First-principles data

La1 Mn1 Ni2 (Cmcm, orthorhombic) by DFT (r2SCAN) → net moment 0.00 μB per atom
Au5SbS4 (R3) by r²SCAN+rVV10 → net moment 0.00 μB per atom
ZrMn2Pd3 (P-3m1) by DFT (r2SCAN) → net moment 0.48 μB per atom
Ag3 La1 Sb2 (P3̄m1, trigonal) by r²SCAN+rVV10 → net moment 0.00 μB per atom
Au5 F1 Ge3 (P1, triclinic) by DFT (PBEsol) → net moment 0.00 μB per atom
Mo1 N5 Zr3 (C2/m, monoclinic) by DFT (r2SCAN) → net moment 0.00 μB per atom
Co1 F1 O2 Sr1 (P2₁/c, monoclinic) by r²SCAN+U → net moment 0.00 μB per atom
Ca3 P2 (Pnma, orthorhombic) by DFT (r2SCAN) → net moment 0.00 μB per atom
Mn1 Nb6 Pd1 (Pm3̄, cubic) by DFT (r2SCAN) → net moment 0.00 μB per atom
Bi1 O3 Th1 (C2/m, monoclinic) by DFT (r2SCAN) → net moment 0.00 μB per atom
AlC (R-3m) by r²SCAN+rVV10 → net moment 0.00 μB per atom
V3Cr5Ag2 (P4mm) by DFT (r2SCAN) (remark: the magnetic order is undecided) → net moment 0.14 μB per atom
Ag2 Cr1 Si1 (P4/nmm, tetragonal) by DFT (r2SCAN) → net moment 0.00 μB per atom
C2 Pt1 S2 Sr5 (Pmmm, orthorhombic) by DFT (r2SCAN) → net moment 0.00 μB per atom
Cu4 Ir1 O4 (I4/m, tetragonal) by DFT (r2SCAN) → net moment 0.00 μB per atom
Co1 Ni1 S4 Sn1 (P3m1, trigonal) by r²SCAN+rVV10 → net moment 0.00 μB per atom
Ga3 Y2 (Immm, orthorhombic) by DFT (r2SCAN) → net moment 0.11 μB per atom
Cr1 O6 Pt2 Ti1 (Pm, monoclinic) by r²SCAN+U → net moment 0.00 μB per atom
O5 V2 Zr1 (P2₁/c, monoclinic) by hybrid DFT (HSE06) → net moment 0.00 μB per atom
Zn2Sc2S5 (C2/m) by r²SCAN+rVV10 → net moment 0.00 μB per atom
Cu1 In2 O4 W1 (P4/nmm, tetragonal) by DFT (r2SCAN) → net moment 0.00 μB per atom
Hf1 Ni1 Te4 (P2/m, monoclinic) by r²SCAN+rVV10 → net moment 0.00 μB per atom
Bi3 Cr2 (P2₁/c, monoclinic) by r²SCAN+rVV10 → net moment 0.01 μB per atom
As4 Co3 Sn3 (C2/c, monoclinic) by r²SCAN+rVV10 → net moment 0.09 μB per atom